We ran GGA-PBEsol on the band of the rock of CH3 bonded to N (mixed with the rock of CH3 bonded to C; the higher in wavenumber of 2 such; one mode per cell) at the reacting site after the step Si-H* + Hf(NEtMe)4 → Si-NEtMe* + HfH(NEtMe)3 on (2×1)-reconstructed Si(100) surface with each dimer atom capped by a single H (1.2 nm² per periodic cell) (remark: not checked against measurements; the product may have lower forms; rough, from few k-points) and found that its IR intensity per cell summed over both in-plane directions is 23 km/mol.
We ran rev-vdW-DF2 on the band of the antisymmetric deformation of SiH3 bonded to O (2 modes per cell) at the reacting site before the step O-H* + O-SiH3* → (O)2SiH2* + H2 (earlier: SiH3(NiPr2) binds at O-H and loses NiPr2 as HNiPr2) on amorphous SiO2 with 4.1 OH per nm² (1.5 nm² cell) (remark: not checked against measurements; one small patch, and a learned potential made the glass) and found that its I_IR per cell (E ⊥ surface) is 26 km/mol.